{"formula": "AlGaIn2S6", "sg": "R3", "xc": "MACE-MPA-0 (machine-learned potential)", "single-crystal elastic constant C44 [GPa]": 18.81, "Poisson's ratio (Voigt–Reuss–Hill average)": 0.359, "longitudinal sound speed in the polycrystalline material [km/s]": 5.163, "aggregate shear-wave velocity VS [km/s]": 2.422, "elastic-constant Debye temperature TD [K]": 297.2}
{"formula": "WHfS4", "sg": "Pc", "xc": "PBEsol", "calculated E_gap [eV]": 0.00}
{"formula": "2H-NbLiS2", "sg": "P6_3/mmc", "xc": "r2SCAN", "calculated E_gap [eV]": 0.84}
{"formula": "Zn2TlNaF6", "sg": "Pmm2", "xc": "PBE", "frequency of the lowest Γ-point optical mode (negative values denote imaginary frequencies) [1/cm]": 55.80}